Simulation summary

Pd3Ni3Ag2AuSn6 (R3), +1% biaxial strain in the (10-10) plane; DFT-PBEsol; mean density of states in a window of roughly ±0.4 eV centred on EF 0.358 states/eV per atom; elastic strain energy 2.031 meV atom⁻¹; average in-plane stress (σxx + σyy)/2 (tensile > 0) 1.776 GPa
Ga₃Al₅P₄As₄ (P1, #1), uniaxial ε_[100] = -4.5%, ε⊥ = 0; DFT-PBEsol; mean density of states in a window of roughly ±0.4 eV centred on EF 0.264 states/eV per atom; elastic strain energy 16.38 meV atom⁻¹; σ (uniaxial, tension positive) -7.355 GPa
La2ScTe (Cmme), on the lattice of La2BiTe; DFT (r2SCAN); mean density of states in a window of roughly ±0.4 eV centred on EF 1.399 states/eV per atom
OsCoBa₂O₆ (I4/mmm, #139); WC (remark: not the ground state); mean density of states in a window of roughly ±0.4 eV centred on EF 0.667 states/eV per atom; spin polarisation in the vicinity of the Fermi level 8.82 %; highest spin magnetic moment among all atomic sites 2.525 μB
NiAuZn10 (Imm2); DFT-PBEsol; mean density of states in a window of roughly ±0.4 eV centred on EF 0.241 states/eV per atom
LaRh6Ge4 (P-6m2); rMS-RPBEl; mean density of states in a window of roughly ±0.4 eV centred on EF 0.406 states/eV per atom
Zr9Pd11 (I4/m), at 4 GPa; DFT (r2SCAN); mean density of states in a window of roughly ±0.4 eV centred on EF 0.769 states/eV per atom
HfPdFeGa (I-4m2); DFT-PBEsol; mean density of states in a window of roughly ±0.4 eV centred on EF 0.586 states/eV per atom; G_VRH 53.04 GPa; E_Hill 144.0 GPa; highest spin magnetic moment among all atomic sites 1.371 μB; polycrystalline Poisson's ratio ν (Hill average) 0.358; longitudinal acoustic velocity (polycrystalline average) 4.545 km/s
BiYTl₂S₄ (Imma, #74); DFT (r2SCAN); mean density of states in a window of roughly ±0.4 eV centred on EF 0.250 states/eV per atom
Zn₂Rh₄TiGe (I4mm, #107); vdW-DF-cx; mean density of states in a window of roughly ±0.4 eV centred on EF 0.345 states/eV per atom
InMn₂Ta (P4/mmm, #123), NSP calculation; OFR2; mean density of states in a window of roughly ±0.4 eV centred on EF 1.507 states/eV per atom
Al₄CoNb₂ (Cm, #8), ↑↓↑↓ spin stacking of (010) planes; hybrid DFT (HSE06); mean density of states in a window of roughly ±0.4 eV centred on EF 0.240 states/eV per atom; highest spin magnetic moment among all atomic sites 1.826 μB
MoW₉Ta₂ (P3̄m1, #164), (112̄0) plane strained biaxially by +1.6%, remaining dimensions unchanged; DFT-PBEsol; mean density of states in a window of roughly ±0.4 eV centred on EF 0.405 states/eV per atom; elastic strain energy 16.40 meV atom⁻¹; average in-plane stress (σxx + σyy)/2 (tensile > 0) 10.20 GPa
Ta₄Se₃S₅ (Cm, #8), Cm ordering, 58% unlike pairs; rev-vdW-DF2; mean density of states in a window of roughly ±0.4 eV centred on EF 0.460 states/eV per atom
Hf2Zr2C2SeS (P3m1), P3m1 order with 37% unlike pairs; r²SCAN-L; mean density of states in a window of roughly ±0.4 eV centred on EF 0.225 states/eV per atom
PbFe₃ (P4mm, #99); DFT-PBEsol (remark: not the ground state; doubtful: it relaxed to a cell whose proportions differ from the given one's by over 8%); mean density of states in a window of roughly ±0.4 eV centred on EF 1.127 states/eV per atom; highest spin magnetic moment among all atomic sites 2.436 μB
IrAlO4 (I41md), +2% uniaxial strain along [110]; MN15-L; mean density of states in a window of roughly ±0.4 eV centred on EF 0.286 states/eV per atom
CdZnHfMg (Cm, #8); DFT (r2SCAN); mean density of states in a window of roughly ±0.4 eV centred on EF 0.378 states/eV per atom; total-energy difference E − E(ordered Pmmm) -12.87 meV atom⁻¹
SnPu₃ (P4mm, #99); DFT (r2SCAN); mean density of states in a window of roughly ±0.4 eV centred on EF 1.673 states/eV per atom; highest spin magnetic moment among all atomic sites 5.529 μB
CoSeS (Pmn2₁, #31), NSP calculation; DFT (r2SCAN); mean density of states in a window of roughly ±0.4 eV centred on EF 0.770 states/eV per atom
PtCoIr₂ (P4mm, #99), uudd state; DFT (LDA); mean density of states in a window of roughly ±0.4 eV centred on EF 1.268 states/eV per atom; highest spin magnetic moment among all atomic sites 1.008 μB
Ni₃TaGe₂ (P6₃/mmc, #194); DFT-PBEsol; mean density of states in a window of roughly ±0.4 eV centred on EF 0.583 states/eV per atom
Pb3ZrTiRuO9 (Amm2); r²SCAN+rVV10; mean density of states in a window of roughly ±0.4 eV centred on EF 0.121 states/eV per atom; spin polarisation in the vicinity of the Fermi level -91.97 %; highest spin magnetic moment among all atomic sites 1.213 μB
VSb3Te8 (R-3m); vdW-DF; mean density of states in a window of roughly ±0.4 eV centred on EF 0.620 states/eV per atom; spin polarisation in the vicinity of the Fermi level 10.43 %; highest spin magnetic moment among all atomic sites 1.652 μB
Ni₄Hf₈As₃P (Cm, #8), (001) plane strained biaxially by +1.5%, remaining dimensions unchanged; rev-vdW-DF2; mean density of states in a window of roughly ±0.4 eV centred on EF 0.675 states/eV per atom
Mo₁₃Cu₃ (Amm2, #38), under +2.25% shear between [100] and [001]; optPBE-vdW; mean density of states in a window of roughly ±0.4 eV centred on EF 0.826 states/eV per atom
V₃GeN₂ (P6₃/mmc, #194); DFT (r2SCAN) (remark: doubtful: a missing or small moment may come from starting with too little spin, or none); mean density of states in a window of roughly ±0.4 eV centred on EF 0.868 states/eV per atom
CoNb₁₅ (Cmmm, #65); DFT (r2SCAN); mean density of states in a window of roughly ±0.4 eV centred on EF 1.159 states/eV per atom
C12H12Br2Cl2AuN2 (P-1), +2.4% uniaxial strain along [100], other dimensions held; HSE06+D3(BJ); mean density of states in a window of roughly ±0.4 eV centred on EF 0.091 states/eV per atom
Mg2Sn5S5Se2 (R3m); SCAN; mean density of states in a window of roughly ±0.4 eV centred on EF 0.053 states/eV per atom
CoHfSi (Pnma, #62), +1.2% (001) biaxial strain; DFT-PBEsol; mean density of states in a window of roughly ±0.4 eV centred on EF 0.686 states/eV per atom; elastic strain energy 3.586 meV atom⁻¹; average in-plane stress (σxx + σyy)/2 (tensile > 0) 3.448 GPa
Cu₆NbTi₅ (Immm, #71); vdW-DF-cx; mean density of states in a window of roughly ±0.4 eV centred on EF 1.012 states/eV per atom